Calculated properties

* La3YAu4Si4 in C2/m: r²SCAN mean distance from the Si site to its 3 nearest neighbours 2.506 Å
* ordered Ba0.25Sr0.75AuSi in C2/m: r²SCAN mean distance from the Si site to its 3 nearest neighbours 2.474 Å